We ran r2SCAN+rVV10 on a surface N atom (bonded to H and Si, and to In of the adsorbate; level with the adsorbate-free surface's top heavy atom) beside the adsorbed product of the step N-H* + InMe3 → N-InMe2* + CH4 on (NH2 + H)/Si(100)-(2×1) (one pair per dimer, all NH2 on one side of the row) (coverage 0.85 per nm²) (remark: the product may have lower forms) and found that its bond length N-H is 1.02 Å, its bond length N-Si is 1.71 Å and its bond length N-In (to the adsorbate) is 2.14 Å.